Simulation summary

Task: estimate the HSE06 on r2SCAN geometries result for GaP (F-43m) with Si on 6.25% of the Ga sites (1.5×10²¹ cm⁻³) (periodic array of neutral dopants, at the undoped r2SCAN lattice, no spin-orbit coupling) (remark: not checked against measurements; the sampled k-points may miss some valleys).
Answer: E_F − E_C (undoped host with the same number of electrons in jellium) 0.354 eV

Task: estimate the LAK on r2SCAN geometries result for hydrogen-doped In2O3 (Ia-3) containing 4.8×10²⁰ cm⁻³ of substitutional H_O (1.04% of that sublattice) (periodic array of neutral dopants, at the undoped r2SCAN lattice, no spin-orbit coupling) (remark: not checked against measurements).
Answer: E_F − E_C (undoped host with the same number of electrons in jellium) 0.814 eV

Q: What does HSE06 on r2SCAN geometries give for Ta-substituted cubic SrTiO3 (Pm-3m) ([Ta] = 1.0×10²¹ cm⁻³, 6.25% of Ti sites) (periodic array of neutral dopants, at the undoped r2SCAN lattice, no spin-orbit coupling) (remark: not checked against measurements; forms that distort the whole host were lower)?
A: The E_F − E_C (undoped host with the same number of electrons in jellium) is 0.178 eV.

Task: estimate the HSE06 on r2SCAN geometries result for BP (F-43m) with C on 6.25% of the B sites (2.7×10²¹ cm⁻³) (periodic array of neutral dopants, at the undoped r2SCAN lattice, no spin-orbit coupling) (remark: not checked against measurements).
Answer: E_F − E_C (undoped host with the same number of electrons in jellium) 0.486 eV